First-principles data

Compound & Symmetry & Theory & Remark & Result \\
\hline
Ge2Sn3S7Se3 & P3m1 & HSE06+D3(BJ) & - & enthalpy of formation -0.4 eV per atom \\
Ni$_{2}$Co$_{3}$Pd & P-6m2 & DFT-PBEsol & without LO-TO splitting & highest optical phonon frequency at Γ 303 cm^-1 \\